Computed values

According to DFT (r2SCAN), WNi2Si3 (Pmc21) has a 11 component of the elastic stiffness tensor in Voigt notation of 352 GPa, a 12 component of the elastic stiffness tensor in Voigt notation of 163 GPa, a 13 component of the elastic stiffness tensor in Voigt notation of 153 GPa, a 22 component of the elastic stiffness tensor in Voigt notation of 291 GPa, a 23 component of the elastic stiffness tensor in Voigt notation of 104 GPa and a 33 component of the elastic stiffness tensor in Voigt notation of 334 GPa.